Computed values

[r²SCAN] tetragonal NbV4Rh5 in #123: density of states N(E) averaged over approximately EF ± 0.2 eV = 1.030 states/eV per atom
[GGA-PBEsol] trigonal RhNi4Al5 in #156, at 2 GPa: density of states N(E) averaged over approximately EF ± 0.2 eV = 0.583 states/eV per atom
[optB88-vdW] rhombohedral LuYAsSb in #160, on the lattice of LaYAsSb: density of states N(E) averaged over approximately EF ± 0.2 eV = 0.129 states/eV per atom
[BEEF-vdW] V6Ga2C in P4/mmm: density of states N(E) averaged over approximately EF ± 0.2 eV = 0.762 states/eV per atom
[r2SCAN+D3(BJ)] orthorhombic Y2ScIrAl3Sn2 in #38, on the lattice of Y2ScIrGa3Sn2: density of states N(E) averaged over approximately EF ± 0.2 eV = 0.263 states/eV per atom
[GGA-PBEsol] tetragonal BaVCoP2 in #119, at 1.5 GPa: density of states N(E) averaged over approximately EF ± 0.2 eV = 0.879 states/eV per atom, electron spin polarization in an energy window around EF = 30.33 %, highest spin magnetic moment among all atomic sites = 0.366 Bohr magnetons
[DFT-LDA] B2 TiRu: density of states N(E) averaged over approximately EF ± 0.2 eV = 0.262 states/eV per atom, average Fermi velocity = 7.143 10⁵ m/s
[v2-sregTM] rhombohedral MgTi3Pt4 in #166, on the lattice of MgTi3Co4: density of states N(E) averaged over approximately EF ± 0.2 eV = 0.743 states/eV per atom
[PBEsol+U+SOC] tetragonal Y2ZrO2 in #139: density of states N(E) averaged over approximately EF ± 0.2 eV = 0.997 states/eV per atom
[HSEsol] rocksalt VN in #225, at 8 GPa: density of states N(E) averaged over approximately EF ± 0.2 eV = 0.598 states/eV per atom, average Fermi velocity = 6.289 10⁵ m/s
[r²SCAN] monoclinic Ca4AgPd3Zn2 in #5: density of states N(E) averaged over approximately EF ± 0.2 eV = 0.430 states/eV per atom, G_VRH = 25.89 GPa, E_Hill = 68.31 GPa, Poisson's ratio (Hill) = 0.319, longitudinal acoustic velocity (polycrystalline average) = 4.220 km s⁻¹, polycrystalline transverse sound velocity = 2.175 km s⁻¹
[HSE] orthorhombic Mn2B3 in #63, no spin: density of states N(E) averaged over approximately EF ± 0.2 eV = 0.336 states/eV per atom
[DFT-LDA] Y2FeMoCSi2 in Cm: density of states N(E) averaged over approximately EF ± 0.2 eV = 0.656 states/eV per atom
[DFT-LDA] MnPd2In in Fm-3m: density of states N(E) averaged over approximately EF ± 0.2 eV = 0.488 states/eV per atom, average Fermi velocity = 6.634 10⁵ m/s, electron spin polarization in an energy window around EF = -24.91 %, highest spin magnetic moment among all atomic sites = 3.625 Bohr magnetons, MAE (positive for easy axis) = 0.000 meV/atom, magneto-crystalline anisotropy energy (MAE) per volume (positive values favour an easy axis) = 0.000 MJ/m³ [measured: ordered moment 4.3 μB (cubic, for Mn, 4.2 K)]
[r²SCAN] orthorhombic Nb3Cu in #65: density of states N(E) averaged over approximately EF ± 0.2 eV = 0.770 states/eV per atom, average Fermi velocity = 4.365 10⁵ m/s, G_VRH = 47.84 GPa, E_Hill = 131.2 GPa, Poisson's ratio (Hill) = 0.371, longitudinal acoustic velocity (polycrystalline average) = 5.206 km s⁻¹
[DFT-LDA] tetragonal Li8Ge in #139: density of states N(E) averaged over approximately EF ± 0.2 eV = 0.320 states/eV per atom
[SOGGA11] tetragonal Nb5MoSn2 in #115: density of states N(E) averaged over approximately EF ± 0.2 eV = 1.142 states/eV per atom
[TM] trigonal MoVSSe3 in #156: density of states N(E) averaged over approximately EF ± 0.2 eV = 0.577 states/eV per atom
[HSE] monoclinic YScNb3C4 in #8, +1.2% biaxial strain in the (001) plane: density of states N(E) averaged over approximately EF ± 0.2 eV = 0.263 states/eV per atom, E_strained − E_unstrained = 5.422 meV/atom, avg. in-plane stress (+ = tension) = 5.330 GPa
[r²SCAN] FeCo2Rh in I-4m2, on the lattice of FeIr2Rh: density of states N(E) averaged over approximately EF ± 0.2 eV = 0.730 states/eV per atom, average Fermi velocity = 3.779 10⁵ m/s, electron spin polarization in an energy window around EF = -59.58 %, highest spin magnetic moment among all atomic sites = 3.256 Bohr magnetons, orbital moment of the most magnetic element = 0.069 Bohr magnetons
[r²SCAN] monoclinic In4AlN3As2 in #8, +1% uniaxial strain along [010]: density of states N(E) averaged over approximately EF ± 0.2 eV = 0.057 states/eV per atom, E_strained − E_unstrained = 0.595 meV/atom, σ (uniaxial, tension positive) = 1.072 GPa
[DFT-LDA] Au3Cu in I4/mmm: density of states N(E) averaged over approximately EF ± 0.2 eV = 0.259 states/eV per atom, average Fermi velocity = 11.58 10⁵ m/s
[GGA-PBEsol] tetragonal ordered PbNb0.5Ta0.5O3 in #123, at 4 GPa: density of states N(E) averaged over approximately EF ± 0.2 eV = 0.408 states/eV per atom
[GGA-PBEsol] rhombohedral Hf3Sb2 in #166: density of states N(E) averaged over approximately EF ± 0.2 eV = 0.713 states/eV per atom
[vdW-DF2] orthorhombic MnFe5Co2 in #47: density of states N(E) averaged over approximately EF ± 0.2 eV = 0.906 states/eV per atom, electron spin polarization in an energy window around EF = 36.56 %, highest spin magnetic moment among all atomic sites = 2.553 Bohr magnetons
[r2SCAN+D3(BJ)] monoclinic KOsOBr4 in #12, -0.8% uniaxial strain along [001]: density of states N(E) averaged over approximately EF ± 0.2 eV = 0.852 states/eV per atom, E_strained − E_unstrained = 0.221 meV/atom, σ (uniaxial, tension positive) = -0.263 GPa
[r²SCAN] MnIrO4 in P2/m, +2% biaxial strain in the (100) plane (remark: doubtful): density of states N(E) averaged over approximately EF ± 0.2 eV = 0.318 states/eV per atom, electron spin polarization in an energy window around EF = 83.12 %, highest spin magnetic moment among all atomic sites = 2.914 Bohr magnetons
[HSE] Ge7C in Pmm2, +3% biaxial strain in the (010) plane: density of states N(E) averaged over approximately EF ± 0.2 eV = 0.026 states/eV per atom
[DFT-LDA] orthorhombic W3SeS in #63 (remark: doubtful): density of states N(E) averaged over approximately EF ± 0.2 eV = 0.698 states/eV per atom
[r²SCAN] trigonal CaMgCd2Al2 in #164: density of states N(E) averaged over approximately EF ± 0.2 eV = 0.346 states/eV per atom
[GGA-PBEsol] Ca2Fe2N3 in C2/m, -1.6% uniaxial strain along [010]: density of states N(E) averaged over approximately EF ± 0.2 eV = 0.597 states/eV per atom, E_strained − E_unstrained = 1.393 meV/atom, σ (uniaxial, tension positive) = -2.240 GPa
[GGA-PBEsol] orthorhombic Nb3Cr5 in #65: density of states N(E) averaged over approximately EF ± 0.2 eV = 0.678 states/eV per atom